Simulation summary

With RPBE, we obtain for a single Al adatom on Ni(111) under 1.5% of biaxial tension a distance to the closest Ni atom at the energetically most favorable site of 2.36 Å, a height h at the preferred adsorption site, above the top atom of the clean surface of 1.80 Å, a Bader charge q in the most favorable site of 0.96 e, an abs(m$_s$) of the adatom from Hirshfeld partitioning, lowest-energy adsorption site of 0.07 Bohr magnetons and an E$_{hcp}$ − E$_{fcc}$ of -0.031 eV.